{"formula": "MgAl2S4/PtTeSe vdW heterojunction", "xc": "HSE06 with r2SCAN's spin-orbit shift", "calculated bandgap of PtTeSe [eV]": 1.13, "calculated bandgap of MgAl2S4 [eV]": 3.02}